r2SCAN meta-GGA gives Ga<sub>2</sub>Co (P4/mmm) a ΔE<sub>f</sub> of -0.2 eV per atom.
HSE06 hybrid DFT predicts that Cd substituting for Au in AuCu2SbS4 (I-42m) (1 in 4) (remark: doubtful: it includes the strain energy of another functional's geometry) has a substitution energy E<sub>sub</sub> of -0.9 eV.